Calculated properties

hybrid DFT (HSE06) gives Be35AuO36 (space group P3m1) a calculated electronic band gap of 1.6 eV.